Calculations on Y6PtIn2 (space group P-62m) with mBEEF yield an electronic density of states near the Fermi level (within about 0.4 eV) of 1.273 states/eV per atom.

Calculations on Au7Ag3Sn2 (space group P2/m) with PBEsol yield an electronic density of states near the Fermi level (within about 0.4 eV) of 0.362 states/eV per atom.

Calculations on Co3Ni5 (space group Pmm2) with r²SCAN yield an electronic density of states near the Fermi level (within about 0.4 eV) of 1.040 states/eV per atom, a DOS spin polarization near EF of -74.13 % and a maximum atom-resolved spin moment of 1.986 μ_B.

Calculations on v_{Cd}[0] in Pb2CdSnTe4 (space group P4mm) (32-atom cell) with AM05 yield an electronic density of states near the Fermi level (within about 0.4 eV) of 0.433 states/eV per atom.

With r²SCAN, we obtain for CrCo3 (space group P4/mmm) an electronic density of states near the Fermi level (within about 0.4 eV) of 0.908 states/eV per atom, a DOS spin polarization near EF of -24.96 % and a maximum atom-resolved spin moment of 1.931 μ_B.

Calculations on Na substituting for Ca (next to 5 Ca, 8 Mg and 1 Sc) in Ca3Mg4Sc (space group P4/mmm) (1 in 12) with HSE06 yield an electronic density of states near the Fermi level (within about 0.4 eV) of 0.676 states/eV per atom.

With HSE06, we obtain for ZrNbW4 (space group F-43m) an electronic density of states near the Fermi level (within about 0.4 eV) of 0.375 states/eV per atom.

With HSE06, we obtain for a neutral N vacancy (next to 4 Hf and 2 Nb) in Hf2Nb2CN3 (space group P4/mmm) (32-atom cell) an electronic density of states near the Fermi level (within about 0.4 eV) of 0.316 states/eV per atom.